Within SevenNet-0 (machine-learned potential), Zn3CoN (P4/mmm, no. 123) is found to have a bulk modulus of 121 GPa. Within PBEsol, Y2AlInO6 (Cm) (-3% biaxial strain in the (100) plane) is found to have a volume of 12.3 Å³ per atom. HfCu3S4 (P-43m) was studied in LDA, where its computed band gap equals 0.00 eV. TlGa3Al2N6 (P3m1, no. 156) was studied in HSE06, where its electron effective mass equals 0.25 electron masses. Within MACE-MPA-0 (machine-learned potential), BaMgSe2 (P63/mmc, no. 194) is found to have a formation energy of -1.54 eV per atom. TaMoRuPt (Pmmm, no. 47) was studied in r²SCAN, where its electron-phonon coupling constant λ equals 0.550 and its electrons' mean free path at 300 K equals 6.615 nm. MnNiP4 (P2/m, no. 10) was studied in r²SCAN, where its formation energy equals -0.43 eV per atom. Within BEEF-vdW, BaPdH2 (R-3m, no. 166) is found to have an elastic Debye temperature of 151.5 K. WMnFeAl (F-43m, no. 216) was studied in PBEsol, where its lowest optical phonon at the zone centre (negative if imaginary) equals 186.7 cm⁻¹. Within PBEsol, Nb10FeRe (I4/mmm, no. 139) is found to have an elastic constant C13 of 140.9 GPa, an elastic constant C33 of 295.1 GPa, an elastic constant C44 of 49.50 GPa, a largest spin moment on one atom of 0.937 μB, a Poisson's ratio (Hill average) of 0.371 and a longitudinal speed of sound in a polycrystal of 5.268 km/s. GaNbO4 (I-4) (+2% uniaxial strain along [110]) was studied in PBEsol, where its static dielectric constant equals 4.3. alpha-PbO2-type magnesium dihydride (started as Pca21) was studied in PET-OMAD-S (machine-learned potential), where its shear modulus (Hill average) equals 30.30 GPa, its Young's modulus (Hill average) equals 75.61 GPa, its energy relative to the rutile structure equals -0.55 meV/atom, its Poisson's ratio (Hill average) equals 0.248, its longitudinal speed of sound in a polycrystal equals 7.810 km/s and its transverse speed of sound in a polycrystal equals 4.522 km/s. Within HSE06, CsCl-type LaIn (Pm-3m) is found to have a volume of 30.9 Å³ per atom. Within HSE06, BeZnGeTe4 (I-4, no. 82) is found to have a density of 5.440 g/cm³, a mean distance to the nearest neighbour of 2.507 Å, a lattice constant a of 5.909 Å, a lattice constant c of 11.50 Å and a mean distance from the Zn site to its 4 nearest neighbours of 2.675 Å. RbCsAgAu3P2 (Cm, no. 8) was studied in PBEsol (remark: doubtful), where its electron effective mass equals 0.17 electron masses. Within HSE06, Cs2Al2P2S (C2/m, no. 12) is found to have a computed smallest direct gap of 2.828 eV. Pb2CdSSe2 (Imm2) was studied in r²SCAN, where its density equals 7.537 g/cm³, its mean distance to the nearest neighbour equals 2.884 Å, its lattice constant a equals 4.169 Å, its lattice constant b equals 6.017 Å, its lattice constant c equals 12.59 Å and its mean distance from the Cd site to its 6 nearest neighbours equals 2.872 Å. Within PBEsol, CaLuGaSi (Amm2, no. 38) (remark: without LO-TO splitting) is found to have a highest zone-center phonon of 294 cm⁻¹. Within LDA, ordered AuGaS1.5Se0.5 (C2, no. 5) is found to have a computed smallest direct gap of 0.712 eV. W2IrRu (P4/mmm, no. 123) was studied in BEEF-vdW (remark: without LO-TO splitting), where its highest zone-center phonon equals 217 cm⁻¹. Within PBEsol, ordered Cd0.25Zn0.75S (P-4m2, no. 115) is found to have a static dielectric constant of 9.3. Within PBEsol+U, Cu2Ga2O5 (R3m, no. 160) is found to have a magnetic moment of 0.22 μB per atom. Within LDA (VWN), tulameenite (FePt2Cu) is found to have a density of states within about 0.2 eV of the Fermi level of 0.678 states/eV per atom, a mean Fermi velocity of 4.830 10⁵ m/s, a spin polarisation near the Fermi level of -22.61 % and a largest spin moment on one atom of 2.910 μB. PbCdSnSe3 (P3m1, no. 156) was studied in PET-OMAD-S (machine-learned potential), where its bulk modulus equals 55 GPa.